## cubic Mn3RhSi (space group P213)
DFT (r2SCAN) results
mean atomic volume: 13.8 Å^3/atom

## rhombohedral AgSnTe3 (space group R3m)
r2SCAN+rVV10 results
mean atomic volume: 28.0 Å^3/atom

## triclinic AuSbO2 (space group P1)
r2SCAN+rVV10 results
mean atomic volume: 14.1 Å^3/atom

## monoclinic MgZrTe3 (space group Pc)
r2SCAN+rVV10 results
mean atomic volume: 33.0 Å^3/atom

## tetragonal FePd2Al3 (space group P4/mmm)
DFT (r2SCAN) results
mean atomic volume: 13.5 Å^3/atom

## MoCrRu4ZnAl (space group P4/mmm)
DFT-PBEsol results
mean atomic volume: 13.4 Å^3/atom

## triclinic BaSr2MoSe6 (space group P-1)
DFT (r2SCAN) results
mean atomic volume: 29.0 Å^3/atom

## orthorhombic YAl4N5 (space group Pca21)
DFT (r2SCAN) results
mean atomic volume: 11.4 Å^3/atom

## triclinic TiSi2O5 (space group P1)
r2SCAN+U results
mean atomic volume: 13.8 Å^3/atom

## monoclinic Ga2Si (space group P2/c)
DFT (r2SCAN) results
mean atomic volume: 19.6 Å^3/atom

## orthorhombic Cs2AuBi (space group Cmcm)
DFT (r2SCAN) results
mean atomic volume: 46.3 Å^3/atom

## trigonal AuCr2SbO4 (space group P3)
r2SCAN+U+rVV10 results
mean atomic volume: 13.7 Å^3/atom

## Cr3SnC (space group Pm-3m)
DFT (r2SCAN) results
mean atomic volume: 13.6 Å^3/atom

## monoclinic BaSr2Pb2Sn4 (space group C2/m)
r2SCAN+rVV10 results
mean atomic volume: 34.1 Å^3/atom

## tetragonal KBa2Be2(BC4O12)(CO3)2 (space group I-42d)
hybrid DFT (HSE06) results
mean atomic volume: 12.7 Å^3/atom

## cubic Ti4NiBe3 (space group Im-3m)
DFT (r2SCAN) results
mean atomic volume: 12.9 Å^3/atom

## HfMoO5 (space group Pnma)
r2SCAN+rVV10 results
mean atomic volume: 18.9 Å^3/atom

## hexagonal MgNi4S5 (space group P-6m2)
r2SCAN+rVV10 results
mean atomic volume: 14.5 Å^3/atom

## monoclinic Zr2WO7 (space group Pc)
r2SCAN+rVV10 results
mean atomic volume: 12.1 Å^3/atom

## As2TeS2 (space group P21/c)
r2SCAN+rVV10 results
mean atomic volume: 26.1 Å^3/atom

## orthorhombic SrTi3Ag5 (space group Cmcm)
DFT (r2SCAN) results
mean atomic volume: 20.0 Å^3/atom

## Ag3ScO3 (space group P21/m)
r2SCAN+rVV10 results
mean atomic volume: 14.1 Å^3/atom

## W3O5 (space group Pnma)
DFT (r2SCAN) results
mean atomic volume: 12.4 Å^3/atom

## rhombohedral Pr2IrPt3 (space group R-3m)
DFT (r2SCAN) results
mean atomic volume: 19.4 Å^3/atom

## orthorhombic Ca3SnO4 (space group Pmc21)
DFT (r2SCAN) results
mean atomic volume: 15.2 Å^3/atom

## hexagonal Mg5B2 (space group P-6m2)
DFT (r2SCAN) results
mean atomic volume: 16.7 Å^3/atom

## monoclinic La2Mg3Ge3 (space group C2/m)
DFT (r2SCAN) results
mean atomic volume: 24.2 Å^3/atom

## trigonal Au2SbO3 (space group P-31m)
r2SCAN+rVV10 results
mean atomic volume: 15.0 Å^3/atom

## monoclinic Sb3Te5 (space group C2/m)
r2SCAN+rVV10 results
mean atomic volume: 32.8 Å^3/atom

## monoclinic ZrAs2O5 (space group C2/c)
r2SCAN+rVV10 results
mean atomic volume: 13.4 Å^3/atom

## rhombohedral Lu2In3P5 (space group R3m)
r2SCAN+rVV10 results
mean atomic volume: 23.9 Å^3/atom

## trigonal AcBiOF4 (space group P3m1)
DFT (r2SCAN) results
mean atomic volume: 16.2 Å^3/atom